Relaxed structures from a DFT study of Cl on O's site next to Ga on Zr's site in ZrO2 (P21/c); on the O site with 3 Zr at a mean 2.09 Å

They can include metastable forms, forms that only their symmetry keeps from distorting, and reference structures, such as a clean host or a free molecule. Many lattices were held, and may come from another functional. Learned potentials proposed many of the starting structures, and made any amorphous part.

A supercell with the defect (1 Cl, 1 Ga, 95 O and 47 Zr atoms, charge -1, net moment 1 μB), relaxed in HSE06:
144
Lattice="-4.2917 -10.4497 -5.2508 4.2917 -10.4497 5.2508 -11.1685 5.2249 5.2802" pbc="T T T"
Zr -3.384 -10.269 -3.765
O -4.945 -9.136 -2.791
O -4.474 -6.598 -2.52
O -4.521 -11.813 -2.397
O -2.645 -4.391 -1.857
O -2.598 -14.772 -1.832
O -7.765 -9.553 -1.844
O -2.624 -9.575 -1.842
Zr -6.063 -10.672 -1.496
Zr -6.028 -5.465 -1.511
Zr -8.947 -8.056 -1.085
Zr -3.802 -8.075 -1.113
Zr -3.795 -13.303 -1.046
O -2.097 -17.376 -0.785
O -7.255 -12.152 -0.767
O -2.096 -12.165 -0.774
O -7.24 -6.969 -0.767
O -2.087 -6.964 -0.801
O -12.426 -6.91 -0.759
O -5.374 -14.417 -0.094
O -0.203 -14.415 -0.125
O -10.519 -9.16 -0.112
O -5.371 -9.188 -0.124
O -0.228 -9.178 -0.134
O -10.546 -3.957 -0.104
O -0.245 -3.992 -0.081
O -5.606 -3.971 -0.005
O -10.071 -6.49 0.14
O -4.901 -6.528 0.142
O -4.931 -11.726 0.176
O -3.037 -13.973 0.816
O -8.192 -8.734 0.818
O -3.041 -8.742 0.792
O -13.366 -3.507 0.812
O -3.078 -3.514 0.753
O -8.265 -3.449 0.854
Zr -1.34 -18.082 1.089
Zr -6.489 -12.838 1.132
Zr -1.323 -12.827 1.107
Zr -11.641 -7.62 1.114
Zr -6.485 -7.599 1.119
Zr -1.339 -7.613 1.104
Zr -11.637 -2.385 1.119
Zr -6.511 -2.372 1.142
Zr -1.277 -2.448 1.25
Zr 0.925 -15.459 1.521
Zr -4.244 -10.224 1.542
Zr 0.91 -10.196 1.475
Zr -9.401 -4.998 1.548
Zr -4.251 -5.003 1.535
Zr 0.934 -5.013 1.517
Zr -4.235 0.2 1.521
Zr -4.236 -15.465 1.559
Zr -9.39 -10.223 1.554
O -2.553 -11.351 1.841
O -7.676 -6.091 1.839
O -2.53 -6.124 1.845
O -2.531 -0.942 1.839
O -7.707 -0.842 1.847
O -2.545 -16.629 1.851
O -7.683 -11.343 1.862
O -12.809 -6.118 1.869
O -0.739 -14.376 2.469
O -5.809 -14.333 2.521
O -10.95 -9.091 2.525
O -5.81 -9.101 2.523
O -0.654 -9.112 2.501
O -10.966 -3.866 2.528
O -5.797 1.346 2.501
O -5.802 -3.869 2.553
O -0.635 -3.91 2.554
O -0.234 -11.823 2.725
O -5.354 -17.022 2.768
O -10.492 -11.751 2.77
O -5.359 -11.791 2.785
O -10.492 -6.56 2.772
O -5.356 -6.559 2.773
O -0.2 -6.571 2.758
O -10.522 -1.309 2.773
O -5.367 -1.328 2.76
O 1.725 -9.454 3.315
O -3.492 -14.79 3.441
O -8.601 -14.749 3.41
O -3.478 -9.547 3.431
O -3.45 -4.303 3.412
O -8.649 0.954 3.439
O -8.634 -9.565 3.461
O -8.643 -4.334 3.454
Zr -6.918 -15.896 3.747
Zr -1.765 -10.68 3.726
Zr -1.766 -5.463 3.749
Zr -12.074 -5.447 3.744
Zr -6.924 -5.431 3.75
Zr -6.942 -0.167 3.721
Zr -12.054 -10.668 3.759
Zr -6.911 -10.664 3.762
Zr -12.102 -0.203 3.757
Zr 0.497 -8.07 4.139
Zr 0.236 -13.462 4.174
Zr -9.803 -13.282 4.17
Zr -4.671 -13.287 4.175
Cl 2.368 -12.136 4.17
Zr -4.685 -8.06 4.174
Zr -9.811 -8.047 4.174
Zr -9.837 -2.809 4.159
Zr -4.675 -2.827 4.159
Zr -9.896 2.478 4.211
O -8.077 -6.977 4.438
O -8.117 -1.684 4.44
O -8.102 -12.167 4.481
O -2.963 -12.169 4.47
O -2.968 -6.936 4.472
O -11.345 -14.532 5.026
O -1.078 -9.187 5.125
O -6.231 -3.944 5.133
O -6.245 -9.165 5.163
O -10.934 -11.75 5.396
O -5.793 -11.7 5.404
O -0.648 -11.727 5.379
O -10.926 -6.489 5.385
O -5.771 -6.49 5.408
O -0.631 -6.502 5.39
O -10.938 -1.279 5.408
O -5.784 -1.243 5.379
O -10.819 3.75 5.668
O 1.263 -8.774 6.011
O -3.898 -3.506 6.04
O -9.084 -3.43 6.03
O -9.081 -8.665 6.108
O -3.906 -8.721 6.052
O -9.023 1.672 6.054
Zr -7.353 -2.336 6.32
Zr -2.188 -7.622 6.359
Zr -7.369 -7.544 6.404
Zr -5.127 -10.184 6.819
Zr -5.08 -5.006 6.786
O -8.449 -5.907 6.918
O -8.53 -11.325 7.074
O -3.382 -6.124 7.098
O -8.534 -0.886 7.112
O -6.621 -3.765 7.703
O -6.683 -9.023 7.802
O -6.237 -6.414 8.084
Ga -7.709 -5.011 8.633
